Simulation summary

At the DFT-PBE level, hexagonal VCuO2 (P63/mmc, #194) (at a pressure of 3 GPa) shows a N(E) within ~0.2 eV of E_F of 0.640 states/eV per atom, a near-E_F spin polarization of 95.87 % and a largest atomic spin magnetic moment of 1.746 μB. At the DFT-PBE level, trigonal Ta2WMo2C5 (P3m1, #156) (+3% (0001) biaxial strain) shows a N(E) within ~0.2 eV of E_F of 0.421 states/eV per atom. According to PBEsol+D3(BJ), tetragonal CuAgIn5Sn (P4mm, #99) (remark: doubtful) has a N(E) within ~0.2 eV of E_F of 0.364 states/eV per atom. According to DFT-PBEsol, CsCl-type TiCu (CsCl-type input structure) has a N(E) within ~0.2 eV of E_F of 1.852 states/eV per atom and a mean Fermi velocity ⟨v_F⟩ of 2.038 10⁵ m/s. According to TPSS, orthorhombic PbSiGe2 (Pmm2, #25) (+1.6% [100] uniaxial strain) has a N(E) within ~0.2 eV of E_F of 0.068 states/eV per atom. At the DFT-PBE level, MnP-type NiSi (Pnma, #62) (-2.4% (010) biaxial strain) shows a N(E) within ~0.2 eV of E_F of 0.240 states/eV per atom. At the PW91 level, tetragonal CuAl4 (I4/mmm, #139) shows a N(E) within ~0.2 eV of E_F of 0.344 states/eV per atom. At the DFT (LDA) level, trigonal In2GaSb3 (P3m1, #156) (-3% [0001] uniaxial strain) shows a N(E) within ~0.2 eV of E_F of 0.044 states/eV per atom. According to DFT-PBEsol, monoclinic Si3Sn (Cm, #8) (in the Ga3Sn lattice) has a N(E) within ~0.2 eV of E_F of 0.508 states/eV per atom. According to DFT-PBE, tetragonal BaRhAgAs2 (I-4m2, #119) (-1.5% (001) biaxial strain) has a N(E) within ~0.2 eV of E_F of 0.798 states/eV per atom, an E(ε) − E(0) of 1.922 meV per atom and a mean in-plane stress σ_∥ (positive = tensile) of -0.863 GPa. According to DFT-r2SCAN, tetragonal TaWRu3Co3 (P4mm, #99) has a N(E) within ~0.2 eV of E_F of 0.779 states/eV per atom. According to DFT-PBE, BiVSi2S2 (P4mm) (on the lattice of ScVSi2S2) has a N(E) within ~0.2 eV of E_F of 0.528 states/eV per atom. According to optB88-vdW, an atomically thin sheet of CoCrS2Cl2 (remark: doubtful) has a N(E) within ~0.2 eV of E_F of 0.237 states/eV per atom and a near-E_F spin polarization of 24.67 %. According to DFT-PBEsol, trigonal Si2GeSn (P3m1, #156) (ε_biax = -4.5% in the (0001) plane, all other strains zero) has a N(E) within ~0.2 eV of E_F of 0.274 states/eV per atom, an E(ε) − E(0) of 51.19 meV per atom and a mean in-plane stress σ_∥ (positive = tensile) of -8.292 GPa. At the DFT (LDA) level, orthorhombic Ni2InSb (Pmma, #51) shows a N(E) within ~0.2 eV of E_F of 0.423 states/eV per atom. According to WC, NiAs-type CrSb (P63/mmc, #194) has a N(E) within ~0.2 eV of E_F of 0.558 states/eV per atom, a mean Fermi velocity ⟨v_F⟩ of 4.672 10⁵ m/s, a near-E_F spin polarization of 32.29 % and a largest atomic spin magnetic moment of 2.820 μB. In experiments on it, the ordered moment is 2.7 μB (for Cr, 298 K, neutron diffraction).